Calculated properties

Compound; Space group; Theory; Density of states within about 0.4 eV of the Fermi level [states/eV per atom]
NbIrCuAl; No. 215; rSCAN; 0.427